Calculated properties

MnFeSi₄ in I422, no. 97 | MACE-MPA-0 (machine-learned potential) | single-crystal elastic constant C44: 46.77 GPa | isotropic Poisson ratio (VRH): 0.287 | polycrystalline longitudinal sound velocity: 6.840 km/s | speed of sound (shear waves, polycrystal): 3.736 km/s | Debye temperature from elastic constants: 533.8 K